Pd5Sn [Cmmm], neutral Pd vacancy (site 3 of 3), 36-atom cell, Pd-rich; DFT (PBEsol); defect formation energy: 1.34 eV
Al6Ni [P-1]; DFT (PBEsol); volume: 15.3 Å³ per atom
Mg5Ni3O8 [R-3m], neutral Mg vacancy (site 2 of 3), 32-atom cell, from the pure elements; vdW-DF-C09 (remark: doubtful: it includes the strain energy of another functional's geometry); defect formation energy: 6.47 eV
CdNaO2Rb [C2/c]; HSE06 hybrid DFT; shortest distance between two atoms: 2.195 Å
Bi2SbSr4 [I-42d], neutral Bi-site vacancy, supercell of 28 atoms; HSE06 hybrid DFT; density of states within about 0.4 eV of the Fermi level: 0.375 states/eV per atom
AlIr2Ti [I4/mmm]; r²SCAN+SOC; density of states within about 0.4 eV of the Fermi level: 0.261 states/eV per atom
Ti3Se4 [C2/m], (110) surface, 10.0 Å film; r2SCAN meta-GGA; surface energy: 0.73 J/m²
(001)-oriented CuPd8Si2 surface [Immm], film thickness 11.4 Å; PBEsol+DMFT; largest lasting moment of a d shell in the paramagnet: 0.017 μB; largest instantaneous moment of a d shell: 0.706 μB; mass enhancement of the quasiparticles: 1.026
(100)-oriented Ag2CuSbSe4 surface [I-42m], film thickness 11.5 Å; rev-vdW-DF2; density of states within about 0.2 eV of the Fermi level: 0.491 states/eV per atom
TiNb2Mo3 [Amm2], (010) surface, 11.4 Å film; vdW-DF3-opt2; work function: 4.78 eV
PbSeSnTe [R-3m], Bi substituting for Te (next to 6 Pb), 1/8 substitution; DFT (PBEsol) (remark: doubtful); substitution energy: 1.24 eV
NbO [Pm-3m], Cu substituting for Nb, 1 in 12; PBEsol+DMFT; largest lasting moment of a d shell in the paramagnet: 0.144 μB; largest instantaneous moment of a d shell: 1.583 μB
Ag2P4Sr3Zn2 [P-3m1], Si substituting for P (4-fold site), 1/16 substitution; DFT (PBEsol); density of states within about 0.4 eV of the Fermi level: 0.095 states/eV per atom
C14 TiZn2 [P63/mmc], Ga substituting for Zn (12-fold site), 1 in 24; DFT (PBEsol) (remark: doubtful); net spin moment of the cell: 12.75 μB
MgScZr [P4/nmm], neutral O in an interstitial position, 24-atom supercell, elemental reference states; SCAN (remark: doubtful: it includes the strain energy of another functional's geometry); defect formation energy: -6.03 eV
AuGeIn2Sr [I4mm], Hf substituting for Sr, 1/5 substitution; N12 (remark: doubtful: it includes the strain energy of another functional's geometry); substitution energy: 2.87 eV